DFT results

With DFT (PBEsol), we obtain for MgZn7S5Se3 (P3m1) a Debye temperature ΘD from the average sound velocity of 311.2 K.